Within ωB97X-D3(BJ), the product complex of the gas-phase silylation Ni(Me-amd)2 + Si2H6 → Ni(Me-amd)(SiH3) + SiH3N(C(CH3)(NCH3))(CH3) (singlet; Me-amd: N,N'-dimethylacetamidinate) is found to have a d(Ni–N) for the bond broken by the reaction of 1.89 Å, a MBO of the Ni–N bond that breaks in the reaction of 0.55, a scissile Si–Si bond distance of 3.29 Å, a Mayer bond order of the Si-Si bond cleaved in the reaction of 0.08, a Ni–Si distance (bond formed in the reaction) of 2.22 Å and a MBO of the Ni–Si bond that forms in the reaction of 0.89.